crystal  symmetry  method  remark  result
MgBeGe2As4  I-4  rSCAN  -  mean electron effective mass 0.21 m_e
Y2NiIn  P4/mmm  LDA (VWN)+SOC  doubtful  mean Fermi velocity 4.078 10⁵ m/s